At the r²SCAN level, cobalt monohydride in Fm3̄m, no. 225 shows a volume of 6.7 Å^3/atom. At the r²SCAN level, Hf₂V₃Ga in P6₃/mmc, no. 194 shows a modulus of rigidity of 53 GPa and a Young's modulus E of 139 GPa. According to r2SCAN+U, Mg₄NiMn₃O₈ in C2/m, no. 12 has a largest local moment of 4.24 Bohr magnetons, a μ_0M_s of 0.51 T and an E(lowest non-FM order) − E(FM) of -69 meV per magnetic atom. When ZnP2 (P21/c) is measured, the density is 3.55 g/cm³ (β, monoclinic). At the LAK level, beta-zinc diphosphide in P2₁/c, no. 14 shows a crystal density of 3.46 g/cm3 and an energy above the convex hull of competing phases of -153 meV/atom. According to r²SCAN, W₂Fe₆C in Cmmm, no. 65 has a net magnetization of 1.61 μB/atom. At the HSE06+D3 level, NiScAlS₄ in Pnma, no. 62 shows a computed energy gap of 2.36 eV. According to DD-r2SCANH, scandium phosphate in I4₁/a, no. 88 has an E_g^dir − E_g (DD-r2SCANH) of 0.12 eV. According to r2SCAN+rVV10, CrFe₃As₃ in C2/m, no. 12 (remark: the magnetic order is undecided) has a net magnetization of 0.33 μB/atom. According to r2SCAN+U, InTiO3 in P2/m has a net magnetization of 0.00 μB/atom. According to r2SCAN+U+rVV10, MnFeGeO₄ in Pnma, no. 62 has a net magnetization of 0.00 μB/atom. At the r2SCAN+rVV10 level, Ge₃SiTe₅ in P3m1, no. 156 shows a ΔE_f of -0.01 eV per atom. According to r2SCAN+rVV10, NiCu₂GeP₄ in Pmn2₁, no. 31 has a net magnetization of 0.00 μB/atom. According to r2SCAN+U, Fe₉F₂₉ in P6₃/m, no. 176 has a net magnetization of 0.13 μB/atom. According to HSE, Lu₂RuO₆ in P1̄, no. 2 has a computed minimum direct band gap of 2.14 eV and a crystal density of 8.18 g/cm3. At the r²SCAN level, KAg₂F₆ in P4/m, no. 83 shows a ΔE_f of -1.70 eV per atom. According to r2SCAN+DMFT at 600 K with a fixed double counting, Mn₃NiSi₄ in P2₁, no. 4 (double counting: fixed, bands: r2scan, kelvin: 600) has a minimum of the magnetic-ion character at the VBM and at the CBM (DMFT, 0 if gapless or if the gap is set by a wide band) of 0.00 %. At the r2SCAN+U level, SrCuCoF₇ in C2/c, no. 15 shows a largest altermagnetic splitting between spin-up and spin-down bands of 0.48 eV, an average altermagnetic spin splitting of 0.182 eV and an energy by which the lowest altermagnetic ordering is favored over its best non-AM competitor of 3.7 meV per magnetic atom. According to r²SCAN, CaIn₃Ge₄ in P2/c, no. 13 has a volume of 24.7 Å^3/atom. According to r²SCAN, LaW₂N₃ in Cmmm, no. 65 has a crystal density of 11.41 g/cm3, a cohesive energy of 6.69 eV per atom and a total DOS at the Fermi energy of 0.25 per eV per atom. At the r2SCAN+rVV10 level, a lanthanum oxyselenide(1 0 5) slab in I4/mmm, no. 139 shows a γ_surf of 0.97 J m-2. According to r2SCAN+rVV10, La2Co2S5 in C2/m has a volume of 24.1 Å^3/atom. At the r2SCAN+rVV10 level, Sn₃NbTe₅ in Cmcm, no. 63 shows a net magnetization of 0.00 μB/atom. At the r2SCAN+rVV10 level, In₄Ga₃P₃Se₆ in F222, no. 22 shows a crystal density of 5.03 g/cm3, an energy above the convex hull of competing phases of 64 meV/atom and a cohesive energy of 3.46 eV per atom. According to r²SCAN, YAu₃O₆ in R3̄, no. 148 has a volume of 12.9 Å^3/atom.